{"formula": "Ba-substituted perovskite SrHfO3 (6 Ba on Sr sites per 8 formula units)", "case": "one quasi-random cell, stress-free, space group Pmma, pseudocubic axes a ≤ b ≤ c", "xc": "LDA", "remark": "not checked against measurements; its symmetry isn't settled", "lattice constant a [Å]": 4.093, "lattice constant b [Å]": 4.094, "lattice constant c [Å]": 4.130, "volume per formula unit [Å³]": 69.20, "mean bond angle at the anions that join octahedra [degrees]": 168.7}
{"formula": "amorphous indium gallium zinc oxide with an atomic ratio of In:Ga:Zn = 5:1:3", "case": "O atom (bonded to 1 In and 3 Zn; 3.45 Å from the defect) at an O vacancy holding two H (charge +2; as one H on metal and a hydroxyl; the missing O was bonded to 3 In and 1 Zn; nearest metals In at 2.0 Å, In at 2.5 Å, In at 2.6 Å, Zn at 2.6 Å and In at 3.6 Å)", "xc": "LAK on r2SCAN geometries", "remark": "such values missed their lab check; a learned potential made the glass", "quadrupole coupling C_Q of ¹⁷O [MHz]": 2.97}
{"formula": "the reaction Si2* → 2 Si* on Rh(211)", "xc": "harmonic transition-state theory on optB88-vdW//rev-vdW-DF2", "remark": "the same calculation in rev-vdW-DF2 missed its lab check on barriers; an adsorbate's atoms are at most weakly bonded to each other; the barrier may be too low, as DFT didn't follow the whole path", "log10 of the forward rate constant in s⁻¹ (200 °C)": 7.9, "log10 of the forward rate constant in s⁻¹ (300 °C)": 8.8, "log10 of the forward rate constant in s⁻¹ (400 °C)": 9.4}
{"formula": "Pt(C2H5)(acac) + Zn(C2H5)(acac) product channel of the gas-phase Pt(acac)2 + Zn(C2H5)2 reaction", "case": "acac: acetylacetonate", "xc": "r2SCAN-D4//ωB97X-D3(BJ)", "remark": "not checked against measurements; a species has a lower, rearranged form", "reaction enthalpy at 298 K [kJ/mol]": -23.9}
{"formula": "delta-TaN", "sg": "Fm-3m", "case": "r2SCAN structure", "xc": "LAK + Boltzmann transport with a constant mean free path", "remark": "not checked against measurements; the lattice has imaginary phonons at 295 K in one or more functionals", "transverse orbital magnetoresistance Δρ/ρ (averaged over three axes, with field times mean free path at 100 T nm) [%]": 1.6, "transverse orbital magnetoresistance Δρ/ρ (averaged over three axes, with field times mean free path at 1000 T nm) [%]": 27, "longitudinal orbital magnetoresistance Δρ/ρ (averaged over three axes, with field times mean free path at 100 T nm) [%]": 0.35, "longitudinal orbital magnetoresistance Δρ/ρ (averaged over three axes, with field times mean free path at 1000 T nm) [%]": 6.3}
{"formula": "gas-phase dissociative electron attachment e⁻ + SnMeI2 → SnI2 + CH3⁻", "xc": "CCSD(T)//ωB97X-D3(BJ)", "remark": "not checked against measurements", "thermochemical threshold energy at 0 K [eV]": 1.02}
{"formula": "NiSi", "sg": "Pnma", "case": "(101) surface, outer planes as cut: Si/Ni/Ni/Ni2 at depths of 0.0/0.1/0.2/1.6 Å, axes: 5.2 × 3.4 × 5.6 Å", "xc": "RPBE//rev-vdW-DF2", "remark": "not checked against measurements", "work function [eV]": 4.40, "observed": "NiSi (Pnma): work function = 4.84 eV"}
{"formula": "V_O at the 180° (100) domain wall in orthorhombic Pca2_1 Hf0.5Zr0.5O2", "case": "with the tetragonal pattern kept and the polar layers in register, cations ordered in planes that alternate along c, charge +2, defect at (0.25, 0.75, 0.25) of the non-polar parent's cell, 3-fold O site, one defect per 51 Å² of wall, wall moving with oxygen staying in its cation tetrahedron", "xc": "LDA on r2SCAN+rVV10 geometries", "remark": "not checked against measurements; the defect changes its form as the wall passes; a layer can be half reversed, so the wall's places are only nominal; the periodic cell distorts the wall's potential step; the wall slides freely from some places; the fixed cell favours places midway through a step; depends on the cell's width; a well on the path isn't counted; uncorrected for its images' field, which can attract the wall", "highest overall climb for the wall to pass the defect (easier direction) [eV]": 1.067, "highest overall climb for the wall to pass the defect (harder direction) [eV]": 1.143}
{"formula": "bare Mo(110) slab", "case": "reaction [C2H5O]* + Hf(NMe2)4 → NMe2* + [C2H5O]Hf(NMe2)3 (Hf(NMe2)4 = tetrakis(dimethylamido)hafnium) at a full inhibitor layer of ethanol (bound by EtOH → C2H5O* + ½ H2; 5.9 per nm²), 1.54 nm² cell, gas at 10 Pa", "xc": "transition-state theory on rev-vdW-DF2//r2SCAN+rVV10", "remark": "not checked against measurements; an unconfirmed saddle; with estimated vibrations", "log10 of the rate constant of the reaction from the adsorbed state in s⁻¹ (250 °C)": -13.7}
{"formula": "an extra H atom in amorphous TiN", "case": "mean over cells, at the highest saddle of the easiest endless path", "xc": "r²SCAN", "remark": "a learned potential made the glass", "distance from H to the nearest host atom [Å]": 1.35, "coordination number of H": 5}
{"formula": "amorphous TiO2 with 4.1 OH per nm², carrying the product of Mo(CO)6 → Mo(CO)5* + CO", "case": "reaction Mo(CO)5* + H2 → Mo(CO)4(H2)* + CO, 1.46 nm² cell, gas at 10 Pa", "xc": "transition-state theory on ωB97M-V//r2SCAN+rVV10", "remark": "not checked against measurements; one patch of a glass that a learned potential made; the ligand could probably leave far faster unaided", "log10 of the rate constant of the reaction from the adsorbed state in s⁻¹ (250 °C)": 4.8}
{"formula": "the gas-phase dissociative electron attachment e⁻ + CHF2CF2CH2F → CHF2CFCH2F⁻ (as loosely held pieces) + F", "case": "parent molecule: 1,1,2,2,3-pentafluoropropane", "xc": "PBE0-D3(BJ)//ωB97X-D3(BJ)", "remark": "not checked against measurements", "thermochemical threshold energy at 0 K [eV]": 2.40}
{"formula": "isolated neutral Al–Cd atom pair", "case": "lowest electronic state found, classical scattering by the repulsive part of the potential, by centre-of-mass energy", "xc": "scalar-relativistic CCSD(T)", "remark": "not checked against measurements", "momentum-transfer cross section (at 100 eV) [Å²]": 3.73, "momentum-transfer cross section (at 300 eV) [Å²]": 2.29, "momentum-transfer cross section (at 1000 eV) [Å²]": 1.14, "momentum-transfer cross section (at 3000 eV) [Å²]": 0.543}
{"formula": "RhSi", "sg": "Pnma", "case": "phosphorus interstitial defect", "xc": "r²SCAN", "remark": "not checked against measurements; a host atom left its site as it relaxed; may not be converged with the cell's size; may depend on the cell's size", "formation energy relative to that of P's most stable site (extreme Rh-rich limit, where a native defect costs no energy) [eV]": 4.66, "formation energy relative to that of P's most stable site (extreme Si-rich limit, where a native defect costs no energy) [eV]": 1.56, "formation energy relative to that of P's most stable site (chemical potentials midway between their two extremes) [eV]": 3.11}
{"formula": "amorphous In-Ga-Zn oxide (In:Ga:Zn = 1:1:2)", "case": "O atom (bonded to 1 In, 1 Ga and 2 Zn at 1.88 to 2.31 Å), defect-free, quenched sample 5", "xc": "r2SCAN with semicore states", "remark": "such values missed their lab check; a learned potential made the glass; the sign means little, as η is near 1", "quadrupole coupling C_Q of ¹⁷O [MHz]": -3.41}
{"formula": "a-In-Ga-O (cation ratio In:Ga = 1:2)", "case": "O atom (bonded to 2 In and 1 Ga; 3.95 Å from the defect) at interstitial H (charge +1; as a hydroxyl; nearest metals Ga at 2.3 Å, In at 2.5 Å, In at 2.5 Å, Ga at 2.7 Å and Ga at 2.9 Å)", "xc": "HSE06 on r2SCAN geometries", "remark": "such values missed their lab check; a learned potential made the glass", "quadrupole coupling C_Q of ¹⁷O [MHz]": 3.46}